Computed values

[scalar-relativistic r2SCAN] isolated Al⁰–Cs⁰ atom pair, energetically lowest electronic state obtained: HOMO eigenvalue at an interatomic distance of 0.25 Å = -2.92 eV, HOMO eigenvalue at an interatomic distance of 0.3 Å = -2.30 eV, HOMO eigenvalue at an interatomic distance of 0.35 Å = -2.49 eV, HOMO eigenvalue at an interatomic distance of 0.4 Å = -2.73 eV, HOMO eigenvalue at an interatomic distance of 0.45 Å = -2.44 eV, HOMO eigenvalue at an interatomic distance of 0.5 Å = -3.22 eV
[r2SCAN+rVV10] wurtzite AlN with Sr on 8.33% of the cation sites and Ti on 8.33% of the cation sites, stress-free, one quasi-random Al40Sr4Ti4N48 cell: V/N_cation = 22.34 Å³, axial ratio = 1.586, average internal parameter u = 0.3843
[ωB97X-D3(BJ)] gaseous IrH2⁻, singlet, anion of: iridium dihydride (remark: a ground state's spin is unsure): q_Hirshfeld(Ir) = -0.74 e, Hirshfeld net atomic charge on each hydrogen = -0.13 e
[ωB97M-V//ωB97X-D3(BJ)] gas-phase dissociative ionization e⁻ + GeCl3(OPh) → GeCl2(OPh) + Cl⁺ + 2 e⁻ (remark: not checked against measurements): 0 K thermochemical threshold energy = 16.84 eV
[transition-state theory on optB88-vdW//r2SCAN+rVV10] a-Si3N4 with 4.3 NH2/nm² and 4.3 NH/nm², HfCl4 adsorbed on a full inhibitor layer of butanoic acid (bound by nPrCOOH + NH2* → C4H7O2* + NH3; 4.3 per nm²), less one molecule per cell,, 1.16 nm² supercell (remark: not checked against measurements; one patch of a glass that a learned potential made; the slab has a lower form; with estimated vibrations): molecular desorption activation energy from the local Arrhenius slope at 250 °C = 1.49 eV, log10 of the first-order rate constant for molecular desorption in s⁻¹ at 150 °C = 0.0, log10 of the first-order rate constant for molecular desorption in s⁻¹ at 250 °C = 3.4, log10 of the first-order rate constant for molecular desorption in s⁻¹ at 350 °C = 5.7
[rev-vdW-DF2] solid Ti(C5H5)2(CH3Se)2 (CH3Se has SMILES C[Se-]), molecular crystal structure, sp. gr. P41212, primitive cell containing 4 f.u. (remark: this method missed its lab check on differences between like compounds; probably too high, as the crystal has no thermal expansion or disorder): subl. entropy (298 K, 1 bar) = 204 J/(mol K)
[ωB97M-V//r2SCAN+rVV10] NH3 adsorbed on fluorinated anatase TiO2(001), with 4.7 terminal F per nm², molecular adsorption, coverage 0.78 nm⁻² (remark: not checked against measurements; the real surface's reconstruction is left out): binding energy to the surface (negative if bound) = -1.30 eV
[DFT-r2SCAN] Ga2O3 in the amorphous phase, Ga atom (bonded to 4 O; 3.77 Å from the defect) at an O vacancy (charge 0; the missing O was bonded to 3 Ga; nearest metals Ga at 1.5 Å, Ga at 1.6 Å, Ga at 2.2 Å, Ga at 3.4 Å and Ga at 3.5 Å) (remark: not checked against measurements; a learned potential made the glass; with the core hole its sign may differ): ΔEB(Ga 1s, initial state) with respect to the pristine-film Ga average = -0.03 eV, initial-state contribution to the Ga 1s binding energy shift, referenced to the same atom with no defect present = 0.02 eV
[HISS + transition-state theory with a kT/h prefactor] a Si dangling bond (backed by two Si and one O) near the interface of HfSiO4 on Si(001), 0.7 Å into the Si from interface 1, the upper (001) face of Si against HfSiO4, total charge 0, reaction: Si• + H2 → Si-H + H (remark: one path at one site in one model; the released atom ends up bonded, not free; the same calculation in HSE06 missed its lab check): log10(k_forward [s⁻¹]), ZPE included, at 125 °C = 3.6, log10(k_forward [s⁻¹]), ZPE included, at 400 °C = 7.6
[r2SCAN+rVV10] amorphous silicon oxycarbide with 9% C and no H (modelled as Si42C10O64), reaction Si-O + HF → Si-F + H-O of one molecule with one Si-O bond, at one 1.7 Å bond picked for a low transition state, with the attacked Si bonded to 3 O and 1 C, and the leaving O to 2 Si at an angle of 125° to the bond, with the molecule beside it, before it reacts (remark: the glass is a bond-switching model): partial charge of the attacked silicon from Bader analysis = 3.09 e, partial charge (Bader) on the leaving O = -1.61 e, partial charge (Bader) on the molecule's F = -0.79 e, Bader effective charge of the H atom that undergoes transfer = 0.77 e
[r2SCAN on HSE06 geometries] hafnon (HfSiO4), oxygen divacancy, charge -1, spin 1/2, about C1 symmetry, nucleus: O with 1 Si at 1.70 Å and 2 Hf at 2.09 to 2.22 Å, 4.15 Å from the atom with the most spin (remark: this charge is never the stable one): CQ(¹⁷O) = -2.88 MHz, net unpaired spin inside the atomic Voronoi polyhedron = 0.013 electrons
[DFT-r2SCAN] In-Ga-Zn oxide (amorphous, 1:2:1 metal atomic ratio), O atom (bonded to 3 Ga; 2.92 Å from the defect) at an O vacancy (charge 0; the missing O was bonded to 3 Ga; nearest metals Ga at 1.6 Å, Ga at 1.8 Å, Ga at 2.4 Å, Zn at 2.7 Å and Ga at 3.5 Å) (remark: such values missed their lab check; a learned potential made the glass): ¹⁷O quadrupole coupling C_Q (eQV_zz/h) = 5.28 MHz, EFG asymmetry parameter η = 0.45
[transition-state theory on r2SCAN+rVV10] clean (110) surface of molybdenum, reaction MoCp2H2 → C10H11Mo* + H* (by C-H scission; MoCp2H2 = bis(cyclopentadienyl)dihydridomolybdenum) at a full inhibitor layer of aniline (bound by aniline → C6H6N* + ½ H2; 2.6 per nm²), 1.54 nm² slab cell, gas phase at 10 Pa (remark: not checked against measurements; an upper limit; from a constrained structure, not a true saddle; the final products' energy is unknown; the true top may be higher; with estimated vibrations): common logarithm of the net per-site reaction rate in s⁻¹ at 150 °C, competition from other reactions ignored = -18.8, common logarithm of the net per-site reaction rate in s⁻¹ at 250 °C, competition from other reactions ignored = -15.5, common logarithm of the net per-site reaction rate in s⁻¹ at 350 °C, competition from other reactions ignored = -13.2
[LAK on r2SCAN geometries] In-Ga-Zn oxide (amorphous, 4:1:1 metal atomic ratio), O atom (bonded to 3 In and 1 Ga; 3.98 Å from the defect) at interstitial H (charge +1; as a hydroxyl; nearest metals In at 2.7 Å, In at 2.8 Å, In at 2.9 Å, In at 3.0 Å and In at 3.1 Å) (remark: such values missed their lab check; a learned potential made the glass; includes a lasting rearrangement of the glass): ¹⁷O quadrupole coupling C_Q (eQV_zz/h) = -1.57 MHz
[transition-state theory on optB88-vdW//r2SCAN+rVV10] non-crystalline InGaZnO4 with 6.9 surface OH groups per square nanometer, MoO2Cl2 adsorbed on a full inhibitor layer of (dimethylamino)trimethylsilane (bound by SiMe3(NMe2) + H* → SiC3H9* + C2H7N; 3.4 per nm²), 1.16 nm² slab cell, gas phase at 10 Pa (remark: not checked against measurements; one patch of a glass that a learned potential made; the slab has a lower form; with estimated vibrations): log10 of the fractional coverage of physisorbed or chemisorbed intact molecules in equilibrium with the gas at 400 °C, not counting reactions = -10.3
[CCSD(T)//ωB97X-D3(BJ)] gas-phase dissociative electron attachment e⁻ + TaMeCl → TaCl⁻ + CH3 (remark: not checked against measurements; includes a large, rough spin-orbit shift; a ground state's spin is unsure): 0 K thermochemical threshold energy = 1.73 eV